At the r2SCAN+rVV10 level, Pb₃InS₃I [P3m1] shows an E_form of -0.60 eV per atom.
According to r2SCAN+rVV10, Rb₂SnS₂ [Pm] has an E_form of -0.96 eV per atom.
At the PBE level, LaIr₂B₂C [I4/mmm] shows an E_form of -0.56 eV per atom.
At the PBEsol level, NaCaVO₄ [Cmcm] shows an E_form of -2.66 eV per atom.
According to PBEsol, LaCuCd [P-62m] has an E_form of -0.26 eV per atom.
According to r2SCAN, FeRu₃ [P6₃/mmc] has an E_form of 0.10 eV per atom.
At the r2SCAN level, NaLaTe₂ [P-42₁m] shows an E_form of -1.57 eV per atom.
According to r2SCAN, RuSi4P4 [P1] has an E_form of -0.41 eV per atom.